K2TlAsCl6 [R3, #146], (11-20) plane strained biaxially by -0.8%
functional: DD-RSH-CAM
computed band gap Eg: 4.12 eV